Simulation summary

Compound; Space group; Case; Theory; Remark; Result
amorphous indium gallium zinc oxide with an atomic ratio of In:Ga:Zn = 5:1:3; -; "In atom (bonded to 6 O; 3.65 Å from the defect) at interstitial H (charge +1; as a hydroxyl; nearest metals Zn at 2.4 Å, In at 2.7 Å, Ga at 2.8 Å, In at 2.8 Å and Zn at 3.0 Å)"; LAK on r2SCAN geometries; "such values missed their lab check, which had only other elements; a learned potential made the glass"; C_Q(¹¹⁵In) -166 MHz
Al-doped polar orthorhombic HfO2 (Pca2₁) with Al on 18.8% of cation sites and charge-compensating vacancies on 4.69% of O sites; -; stress-free, one quasi-random Hf26Al6O61 cell, single domain, axis 1 the long one and 3 along the polarization as counted from fluorite; PBEsol; "not checked against measurements; the polar phase is strongly distorted"; "piezoelectric constant e33 -2.16 C m⁻²; piezoelectric constant e31 -1.62 C m⁻²; piezoelectric constant e32 -0.93 C m⁻²; piezoelectric constant e15 -0.13 C m⁻²; piezoelectric constant e24 0.64 C m⁻²"
monoclinic HfO2; -; substitutional Mn on the Hf site (Mn_Hf), net spin 3 μB at charge 0 and 4 μB at charge -1; DD-r2SCAN; "the host also self-traps holes; such values missed their lab check"; "Eem for hole capture at q = -1 (vertical, if radiative) 0.99 eV; vertical optical ionization energy, hole to the valence band, initial charge state 0 3.63 eV"
interstitial H near the interface of SiO2 on Si0.75Ge0.25(001) strained to Si; -; 3.9 Å into the Si0.75Ge0.25 from interface 2, bonded to 2 Si at charge +1, bonded to 1 Si at charge -1; HSE06; "one site in one model; this method missed its lab check"; effective correlation energy U for defect charge q = 0 -0.21 eV
a-SiO2 slab with 4.1 surface OH per nm²; -; reaction FC6H4NH2 → C6H5FN* + H* (by N-H scission, opening one of the surface's Si-O bonds), 1.45 nm² cell; optB88-vdW//r2SCAN+rVV10; "not checked against measurements; one patch of a glass that a learned potential made; the slab has a lower form"; reaction energy with the products still adsorbed and the surface annealed, referenced to the separated reactants -0.56 eV
dissociation of AsOF⁻ into AsF and O⁻ in the gas phase; -; -; ωB97M-V//ωB97X-D3(BJ); not checked against measurements; dissociation energy at 0 K 5.29 eV
F atom transfer from adsorbed SiF2I2 to the Si-terminated NbSi2(10-12) surface, leaving SiFI2*; -; -; RPBE//rev-vdW-DF2; "a lower path, on which other bonds change too, may exist; DFT didn't follow the whole path"; apparent activation barrier, referenced to the gas-phase reactant 1.00 eV
an In vacancy with added 3 H near the interface of amorphous HfO2 on amorphous In3GaZn2O8; -; 3.2 Å into the amorphous In3GaZn2O8 from interface 1; HSE06; "one site in one model; includes a wider rearrangement of the stack; a broken-symmetry spin state; not checked against measurements"; binding energy (positive if bound) relative to 3 separate atoms of interstitial H 6.3 Å into the amorphous In3GaZn2O8, Fermi level at the VBM of amorphous In3GaZn2O8 -2.06 eV
gaseous SnH2(NHMe2)⁺; -; doublet, cation of: (dimethylamine)dihydridotin; ωB97X-D3(BJ); -; "central atom–ligand distance d(Sn–H) 1.707 Å; internuclear separation R(Sn–N) 2.211 Å; angle H-Sn-H 117 degrees; smallest angle subtended at tin by its hydrogen and nitrogen neighbours 97 degrees; largest angle subtended at Sn by H and N 99 degrees"
bare Ru(0001); -; "reaction [C6H13S]* + HfCl4 → Cl* + [C6H13S]HfCl3 at a full inhibitor layer of hexanethiol (bound by HexSH → C6H13S* + ½ H2; 5.7 per nm²), 1.57 nm² cell"; rev-vdW-DF2//r2SCAN+rVV10; "not checked against measurements; from a constrained structure, not a true saddle; the top may be a constrained point on the way into the layer"; TS energy relative to separated reactants 2.72 eV
BiReO4; Cmcm, #63; r2SCAN structure, axes a < c < b; HSE06; -; "Sharvin conductance per unit area through the (001) plane 0.301 ×10¹⁵ S/m²; Sharvin conductance per unit area through the (100) plane 0.380 ×10¹⁵ S/m²; Sharvin conductance per unit area through the (010) plane 0.0374 ×10¹⁵ S/m²; Sharvin conductance per unit area through the (110) plane 0.372 ×10¹⁵ S/m²; Sharvin conductance per unit area through the (101) plane 0.448 ×10¹⁵ S/m²; Sharvin conductance per unit area through the (011) plane 0.283 ×10¹⁵ S/m²"
gaseous VO(OMe)2⁻; -; anion of: dimethoxooxovanadium; ωB97M-V//ωB97X-D3(BJ); -; multiplicity of the most stable spin state 3